Calculated properties

Task: estimate the DFT (r2SCAN) result for an In atom (bonded to 5 O; 2.44 Å from the defect) at interstitial H (charge -1; as a hydroxyl; nearest metals Ga at 2.3 Å, In at 2.4 Å, In at 2.4 Å, Zn at 2.5 Å and Ga at 2.5 Å) in amorphous In-Ga-Zn oxide (In:Ga:Zn = 2:2:1) (remark: such values missed their lab check, which had only other elements; a learned potential made the glass; it may ionize in a larger cell; metals trap two of the electrons, and in HSE06 such forms are almost never as stable as charge +1; the sign means little, as η is near 1).
Answer: ¹¹⁵In C_Q 154 MHz and electric field gradient asymmetry parameter 0.93

Task: estimate the DFT (r2SCAN) result for an In atom (bonded to 5 O; 3.71 Å from the defect) at interstitial H (charge -1; as H on metal; nearest metals Zn at 1.6 Å, Zn at 1.7 Å, Ga at 2.5 Å, Ga at 2.8 Å and In at 3.5 Å) in amorphous InGaZnO4 (remark: such values missed their lab check, which had only other elements; a learned potential made the glass; usually not the lowest form at this charge; includes a lasting rearrangement of the glass).
Answer: ¹¹⁵In C_Q 187 MHz and electric field gradient asymmetry parameter 0.31

Task: estimate the DFT (r2SCAN) result for an In atom (bonded to 6 O at 2.11 to 2.18 Å) in amorphous In-Ga oxide (In:Ga = 2:1) (defect-free, quenched sample 2) (remark: such values missed their lab check, which had only other elements; a learned potential made the glass).
Answer: ¹¹⁵In C_Q 116 MHz and electric field gradient asymmetry parameter 0.69

Task: estimate the LAK on r2SCAN geometries result for an In atom (bonded to 6 O at 2.08 to 2.40 Å) in a-In–Ga–Zn–O with cation ratio In:Ga:Zn = 2:1:2 (non-defective cell, melt-quench realization 1) (remark: such values missed their lab check, which had only other elements; a learned potential made the glass).
Answer: ¹¹⁵In C_Q 235 MHz

Q: What does LAK on r2SCAN geometries give for an In atom (bonded to 6 O; 3.80 Å from the defect) at interstitial H (charge +1; as a hydroxyl; nearest metals In at 2.6 Å, In at 2.8 Å, In at 2.9 Å, In at 3.2 Å and In at 3.3 Å) in amorphous In<sub>2</sub>O<sub>3</sub> (a-In<sub>2</sub>O<sub>3</sub>) (remark: such values missed their lab check, which had only other elements; a learned potential made the glass)?
A: The ¹¹⁵In C_Q is -136 MHz.

Q: What does DFT (r2SCAN) give for an In atom (with a share of the trapped electrons; neighbours O at 2.11, 2.19, 2.30 and 2.46 Å; nearest metal In at 2.93 Å; 3.68 Å from the defect) at interstitial H (charge -1; as a hydroxyl; nearest metals Ga at 2.3 Å, In at 2.5 Å, In at 2.7 Å, In at 2.7 Å and In at 2.9 Å) in amorphous In-Ga-O with In:Ga = 1:1 (remark: such values missed their lab check, which had only other elements; a learned potential made the glass; metals trap two of the electrons, and in HSE06 such forms are almost never as stable as charge +1)?
A: The ¹¹⁵In C_Q is -310 MHz and the electric field gradient asymmetry parameter is 0.70.

Task: estimate the LAK on r2SCAN geometries result for an In atom (neighbours O at 2.07, 2.10, 2.15, 2.15 and 2.23 Å; nearest metal Zn at 2.94 Å; 2.32 Å from the defect) at an O vacancy (charge +2; the missing O was bonded to 3 In and 1 Ga; nearest metals In at 2.3 Å, In at 2.3 Å, Ga at 2.5 Å, In at 2.6 Å and In at 3.4 Å) in a-In–Ga–Zn–O with cation ratio In:Ga:Zn = 5:1:3 (remark: such values missed their lab check, which had only other elements; a learned potential made the glass).
Answer: ¹¹⁵In C_Q 316 MHz and electric field gradient asymmetry parameter 0.85

Task: estimate the DFT (r2SCAN) result for an In atom (bonded to 6 O; to 5 O without the defect; 3.94 Å from the defect) at an O vacancy (charge +2; the missing O was bonded to 2 In and 1 Zn; nearest metals In at 1.9 Å, Zn at 2.0 Å, In at 2.2 Å, In at 3.0 Å and In at 3.2 Å) in amorphous In-Zn-O with In:Zn = 5:1 (remark: such values missed their lab check, which had only other elements; a learned potential made the glass; the structure isn't a minimum in HSE06).
Answer: ¹¹⁵In C_Q 193 MHz and electric field gradient asymmetry parameter 0.77

Task: estimate the HSE06 on r2SCAN geometries result for an In atom (bonded to 5 O; to 6 O without the defect; 2.58 Å from the defect) at interstitial H (charge +1; as a hydroxyl; nearest metals Ga at 2.3 Å, Zn at 2.5 Å, In at 2.6 Å, In at 2.9 Å and Ga at 2.9 Å) in amorphous In-Ga-Zn oxide (In:Ga:Zn = 1:3:6) (remark: such values missed their lab check, which had only other elements; a learned potential made the glass).
Answer: ¹¹⁵In C_Q 211 MHz

Q: What does LAK on r2SCAN geometries give for an In atom (bonded to 6 O at 2.05 to 2.39 Å) in a-In–Ga–Zn–O with cation ratio In:Ga:Zn = 1:2:1 (non-defective cell, melt-quench realization 3) (remark: such values missed their lab check, which had only other elements; a learned potential made the glass)?
A: The ¹¹⁵In C_Q is -289 MHz.

Task: estimate the HSE06 on r2SCAN geometries result for an In atom (with a share of the trapped electrons; neighbours O at 2.12, 2.14 and 2.25 Å; nearest metal In at 2.98 Å; 2.99 Å from the defect) at an O vacancy holding one H (charge -1; as H on metal; the missing O was bonded to 1 In, 1 Ga and 1 Zn; nearest metals Ga at 1.8 Å, Zn at 2.1 Å, In at 2.7 Å, In at 3.0 Å and Zn at 3.0 Å) in a-In–Ga–Zn–O with cation ratio In:Ga:Zn = 5:1:6 (remark: such values missed their lab check, which had only other elements; a learned potential made the glass; it may ionize in a larger cell; metals trap two of the electrons, and in HSE06 such forms are almost never as stable as charge +1; includes a lasting rearrangement of the glass).
Answer: ¹¹⁵In C_Q 255 MHz and electric field gradient asymmetry parameter 0.42

Task: estimate the HSE06 on r2SCAN geometries result for an In atom (with a share of the trapped electrons; neighbours O at 2.11, 2.14, 2.14 and 2.60 Å; nearest metal In at 2.75 Å; 3.91 Å from the defect) at an O vacancy holding one H (charge -1; as H on metal; the missing O was bonded to 4 Ga; nearest metals Ga at 1.7 Å, Ga at 2.0 Å, Ga at 2.2 Å, Ga at 2.2 Å and Ga at 3.3 Å) in amorphous In-Ga-O with In:Ga = 1:2 (remark: such values missed their lab check, which had only other elements; a learned potential made the glass; it may ionize in a larger cell; metals trap two of the electrons, and in HSE06 such forms are almost never as stable as charge +1).
Answer: ¹¹⁵In C_Q -231 MHz and electric field gradient asymmetry parameter 0.67

Task: estimate the DFT (r2SCAN) result for an In atom (bonded to 6 O; 2.69 Å from the defect) at interstitial H (charge -1; as a hydroxyl; nearest metals Zn at 2.0 Å, In at 2.4 Å, In at 2.7 Å, In at 2.7 Å and In at 3.0 Å) in amorphous In-Zn-O with In:Zn = 1:1 (remark: such values missed their lab check, which had only other elements; a learned potential made the glass; metals trap two of the electrons, and in HSE06 such forms are almost never as stable as charge +1).
Answer: ¹¹⁵In C_Q -188 MHz and electric field gradient asymmetry parameter 0.86

Q: What does LAK on r2SCAN geometries give for an In atom (bonded to 6 O; 3.35 Å from the defect) at interstitial H (charge +1; as a hydroxyl; nearest metals Zn at 2.5 Å, Zn at 2.6 Å, In at 2.6 Å, In at 2.6 Å and Zn at 2.8 Å) in amorphous In-Zn-O with In:Zn = 1:2 (remark: such values missed their lab check, which had only other elements; a learned potential made the glass)?
A: The ¹¹⁵In C_Q is 285 MHz.

Task: estimate the DFT (r2SCAN) result for an In atom (neighbours O at 2.06, 2.17, 2.22, 2.24 and 2.40 Å; H at 1.80 Å; nearest metal Ga at 3.20 Å; 1.8 Å from the defect) at an O vacancy holding one H (charge +1; as H on metal; the missing O was bonded to 2 In and 2 Ga; nearest metals In at 2.0 Å, Ga at 2.3 Å, In at 2.3 Å, Ga at 2.4 Å and In at 2.9 Å) in a-In–Ga–Zn–O with cation ratio In:Ga:Zn = 3:2:1 (remark: such values missed their lab check, which had only other elements; a learned potential made the glass).
Answer: ¹¹⁵In C_Q -340 MHz and electric field gradient asymmetry parameter 0.88

Task: estimate the HSE06 on r2SCAN geometries result for an In atom (bonded to 5 O; 3.62 Å from the defect) at an O vacancy holding one H (charge +1; as H on metal; the missing O was bonded to 1 In and 2 Ga; nearest metals Ga at 1.8 Å, In at 2.3 Å, Ga at 2.7 Å, In at 3.6 Å and In at 3.6 Å) in a-In–Ga–Zn–O with cation ratio In:Ga:Zn = 4:1:1 (remark: such values missed their lab check, which had only other elements; a learned potential made the glass; the sign means little, as η is near 1).
Answer: ¹¹⁵In C_Q 351 MHz